barium hexafluorozirconate [Cmme], hydrogen in an interstitial position, growth conditions most conducive to defect formation
functional: r2SCAN with HSE06 band edges
formation energy with Fermi level at valence band top (charge +1): -3.66 eV
formation energy with Fermi level at valence band top (charge 0): 3.18 eV
formation energy with Fermi level at valence band top (charge -1): 8.66 eV

CuMg2GaS4 [I-42m], substitutional fluorine impurity at the sulfur site, growth conditions most conducive to defect formation
functional: r2SCAN with HSE06 band edges
formation energy with Fermi level at valence band top (charge +1): 0.11 eV
formation energy with Fermi level at valence band top (charge 0): 1.94 eV
formation energy with Fermi level at valence band top (charge -1): 3.95 eV
formation energy with Fermi level at valence band top (charge -2): 7.48 eV
formation energy with Fermi level at valence band top (charge -3): 10.08 eV